First-principles data

Carbon hopping between interstitial positions in NNb2 (P-31m) (stable site: C in place of N, N pushed out, fastest path inside the (001) plane, 1 bar partial pressure of both CH4 and H2, dilute, no compound forming) was studied in RPBE + harmonic transition-state theory on rescaled r2SCAN geometries and vibrations (remark: not checked against measurements; the lowest interstitial has a host atom off its site, which may take a high barrier to reach; in the undisturbed crystal it would dissolve less, bind to vacancies more strongly and perhaps move faster; reaching this path from the most stable site may cost more), where its log₁₀[Φ/(atoms m⁻¹ s⁻¹)] at 100 °C equals -21.2.

Argon hopping between interstitial positions in NTa (P-62m) (kick-out of N by Ar, fastest direction [001], p(Ar) = 1 bar, dilute limit, no compound formation) was studied in r2SCAN+rVV10 + harmonic transition-state theory on rescaled r2SCAN geometries and vibrations (remark: not checked against measurements; the small cell strains the interstitial, raising its energy; the small cell strains the saddle, raising its energy; one saddle of the network is mostly a move of host atoms, with an assumed prefactor; a lower path may have been missed), where its log₁₀[Φ/(atoms m⁻¹ s⁻¹)] at 100 °C equals -208.1, its log₁₀[Φ/(atoms m⁻¹ s⁻¹)] at 400 °C equals -108.4 and its log₁₀[Φ/(atoms m⁻¹ s⁻¹)] at 800 °C equals -62.1.

B migration by the interstitial mechanism in ZrSi2 (Cmcm) (at rest B takes a site of Si and pushes that atom out, in the fastest direction, along [100], under 1 bar each of B2H6 and H2, as if the solution stayed dilute and no compound formed) was studied in PBEsol + harmonic transition-state theory on rescaled r2SCAN geometries and vibrations (remark: not checked against measurements; one saddle of the network is mostly a move of host atoms, with an assumed prefactor; an unconverged hop may be higher), where its log₁₀[Φ/(atoms m⁻¹ s⁻¹)] at 100 °C equals -16.6, its log₁₀[Φ/(atoms m⁻¹ s⁻¹)] at 400 °C equals 3.0 and its log₁₀[Φ/(atoms m⁻¹ s⁻¹)] at 800 °C equals 12.3.

Sulfur hopping between interstitial positions in NTi2 (P4_2/mnm) (S on the N site with that atom kicked out in the ground state, along the fastest diffusion direction, [001], H2S and H2 at 1 bar each, assuming a dilute solution and no compound formation) was studied in PBEsol + harmonic transition-state theory on rescaled r2SCAN geometries and vibrations (remark: not checked against measurements; the lowest interstitial has a host atom off its site, which may take a high barrier to reach; in the undisturbed crystal it would dissolve less, bind to vacancies more strongly and perhaps move faster; one saddle of the network is mostly a move of host atoms, with an assumed prefactor; reaching this path from the most stable site may cost more; beyond the dilute limit, so only a formal value), where its log₁₀[Φ/(atoms m⁻¹ s⁻¹)] at 100 °C equals 11.7.

Within r2SCAN+rVV10 + harmonic transition-state theory on rescaled r2SCAN geometries and vibrations, iodine hopping between interstitial positions in Al2Pt (Fm-3m) (ground state I on a Pt site with the Pt atom pushed out, 1 bar I2, dilute limit, no compound formation) (remark: not checked against measurements; the lowest interstitial has a host atom off its site, which may take a high barrier to reach; in the undisturbed crystal it would dissolve less, bind to vacancies much more strongly and perhaps move faster) is found to have a log₁₀[Φ/(atoms m⁻¹ s⁻¹)] at 100 °C of -44.6, a log₁₀[Φ/(atoms m⁻¹ s⁻¹)] at 400 °C of -16.5 and a log₁₀[Φ/(atoms m⁻¹ s⁻¹)] at 800 °C of -3.5.

Within r2SCAN+rVV10 + harmonic transition-state theory on rescaled r2SCAN geometries and vibrations, phosphorus hopping between interstitial positions in Si2V (P6_222) (migration through the Si site with P kicking out its occupant, in the [001] direction of maximum diffusivity, PH3/H2 atmosphere at 1 bar per gas, extrapolated from infinite dilution without compound formation) (remark: not checked against measurements; one saddle of the network is mostly a move of host atoms, with an assumed prefactor; a lower path may have been missed) is found to have a log₁₀[Φ/(atoms m⁻¹ s⁻¹)] at 100 °C of -48.6, a log₁₀[Φ/(atoms m⁻¹ s⁻¹)] at 400 °C of -16.7 and a log₁₀[Φ/(atoms m⁻¹ s⁻¹)] at 800 °C of -1.8.

Within PBEsol + harmonic transition-state theory on rescaled r2SCAN geometries and vibrations, chlorine hopping between interstitial positions in MoN (Pnma) (Cl on the N site with that atom kicked out in the ground state, along the fastest diffusion direction, [010], HCl and H2 at 1 bar each, assuming a dilute solution and no compound formation) (remark: not checked against measurements; the defect's cell may have distorted, which slightly raises its energy; the small cell strains the interstitial, raising its energy; the small cell strains the saddle, raising its energy; an unconverged hop may be higher; a lower path may have been missed) is found to have a log₁₀[Φ/(atoms m⁻¹ s⁻¹)] at 100 °C of -145.3, a log₁₀[Φ/(atoms m⁻¹ s⁻¹)] at 400 °C of -73.1 and a log₁₀[Φ/(atoms m⁻¹ s⁻¹)] at 800 °C of -39.5.

Ar migration by the interstitial mechanism in TiC (Fm-3m) (at rest Ar takes a site of C and pushes that atom out, under 1 bar of Ar, as if the solution stayed dilute and no compound formed) was studied in r2SCAN+rVV10 + harmonic transition-state theory on rescaled r2SCAN geometries and vibrations (remark: not checked against measurements; the lowest interstitial has a host atom off its site, which may take a high barrier to reach; the small cell strains the saddle, raising its energy; a lower path may have been missed), where its log₁₀[Φ/(atoms m⁻¹ s⁻¹)] at 100 °C equals -186.8, its log₁₀[Φ/(atoms m⁻¹ s⁻¹)] at 400 °C equals -96.1 and its log₁₀[Φ/(atoms m⁻¹ s⁻¹)] at 800 °C equals -54.0.

Iodine hopping between interstitial positions in AlNi (Pm-3m) (ground state I on an Al site with the Al atom pushed out, 1 bar each of HI and H2, dilute limit, no compound formation) was studied in r2SCAN + harmonic transition-state theory (remark: not checked against measurements; the lowest interstitial has a host atom off its site, which may take a high barrier to reach; the small cell strains the interstitial, raising its energy; the small cell strains the saddle, raising its energy; one saddle of the network is mostly a move of host atoms, with an assumed prefactor; reaching this path from the most stable site may cost more), where its log₁₀[Φ/(atoms m⁻¹ s⁻¹)] at 100 °C equals -128.7, its log₁₀[Φ/(atoms m⁻¹ s⁻¹)] at 400 °C equals -63.7 and its log₁₀[Φ/(atoms m⁻¹ s⁻¹)] at 800 °C equals -33.5.

Boron hopping between interstitial positions in CV (Fm-3m) (B2H6/H2 atmosphere at 1 bar per gas, treated as a dilute solid solution with no compound precipitation) was studied in r2SCAN+rVV10 + harmonic transition-state theory on rescaled r2SCAN geometries and vibrations (remark: not checked against measurements; run without spin, though r2SCAN would give the crystal moments), where its log₁₀[Φ/(atoms m⁻¹ s⁻¹)] at 100 °C equals -25.6, its log₁₀[Φ/(atoms m⁻¹ s⁻¹)] at 400 °C equals -1.8 and its log₁₀[Φ/(atoms m⁻¹ s⁻¹)] at 800 °C equals 9.3.

Within r2SCAN + harmonic transition-state theory, oxygen hopping between interstitial positions in B2Ta (P6/mmm) (direction of maximum diffusivity, lying in (001), in 1 bar H2O + 1 bar H2, extrapolated from the dilute limit ignoring compound formation) (remark: not checked against measurements; the real crystal is probably full of vacancies, unlike this ideal one; a lower path may have been missed) is found to have a log₁₀[Φ/(atoms m⁻¹ s⁻¹)] at 100 °C of -44.0, a log₁₀[Φ/(atoms m⁻¹ s⁻¹)] at 400 °C of -15.5 and a log₁₀[Φ/(atoms m⁻¹ s⁻¹)] at 800 °C of -2.2.

Within r2SCAN + harmonic transition-state theory, Cl migration by the interstitial mechanism in HfB2 (P6/mmm) (in the fastest direction, along [001], under 1 bar each of HCl and H2, as if the solution stayed dilute and no compound formed) (remark: not checked against measurements) is found to have a log₁₀[Φ/(atoms m⁻¹ s⁻¹)] at 100 °C of -177.4, a log₁₀[Φ/(atoms m⁻¹ s⁻¹)] at 400 °C of -90.6 and a log₁₀[Φ/(atoms m⁻¹ s⁻¹)] at 800 °C of -50.3.

Within r2SCAN + harmonic transition-state theory, boron hopping between interstitial positions in Zr (P6_3/mmc) (direction of maximum diffusivity, lying in (001), in 1 bar B2H6 + 1 bar H2, extrapolated from the dilute limit ignoring compound formation) (remark: this method missed its lab check on diffusivities; beyond the dilute limit, so only a formal value) is found to have a log₁₀[Φ/(atoms m⁻¹ s⁻¹)] at 100 °C of 17.1, a log₁₀[Φ/(atoms m⁻¹ s⁻¹)] at 400 °C of 22.1 and a log₁₀[Φ/(atoms m⁻¹ s⁻¹)] at 800 °C of 24.5.

S migration by the interstitial mechanism in IrO2 (P42/mnm) (at rest S takes a site of O and pushes that atom out, in the fastest direction, along [001], under 1 bar of S2, as if the solution stayed dilute and no compound formed) was studied in RPBE + harmonic transition-state theory on rescaled r2SCAN geometries and vibrations (remark: not checked against measurements), where its log₁₀[Φ/(atoms m⁻¹ s⁻¹)] at 100 °C equals -54.3, its log₁₀[Φ/(atoms m⁻¹ s⁻¹)] at 400 °C equals -22.4 and its log₁₀[Φ/(atoms m⁻¹ s⁻¹)] at 800 °C equals -7.6.

Chlorine hopping between interstitial positions in NNb (P-6m2) (kick-out configuration with Cl in place of N at the energy minimum, transport along the fastest axis [001], 1 bar Cl2 atmosphere, hypothetical dilute solution with no compound forming) was studied in r2SCAN + harmonic transition-state theory (remark: not checked against measurements; the small cell strains the interstitial, raising its energy; the small cell strains the saddle, raising its energy; a lower path may have been missed; reaching this path from the most stable site may cost more), where its log₁₀[Φ/(atoms m⁻¹ s⁻¹)] at 100 °C equals -141.0, its log₁₀[Φ/(atoms m⁻¹ s⁻¹)] at 400 °C equals -70.3 and its log₁₀[Φ/(atoms m⁻¹ s⁻¹)] at 800 °C equals -37.5.

Oxygen hopping between interstitial positions in NbSi2 (P6_222) (parallel to the (001) plane, where diffusion is fastest, p(O2) = 1 bar, dilute limit, compound formation neglected) was studied in r2SCAN + harmonic transition-state theory (remark: not checked against measurements; reaching this path from the most stable site may cost more), where its log₁₀[Φ/(atoms m⁻¹ s⁻¹)] at 800 °C equals 16.5.

Within RPBE + harmonic transition-state theory on rescaled r2SCAN geometries and vibrations, sulfur hopping between interstitial positions in Al (Fm-3m) (H2S/H2 atmosphere at 1 bar per gas, treated as a dilute solid solution with no compound precipitation) (remark: not checked against measurements; the barrier differs much at the rougher settings that chose the path) is found to have a log₁₀[Φ/(atoms m⁻¹ s⁻¹)] at 100 °C of -14.4, a log₁₀[Φ/(atoms m⁻¹ s⁻¹)] at 400 °C of 1.0 and a log₁₀[Φ/(atoms m⁻¹ s⁻¹)] at 800 °C of 8.2.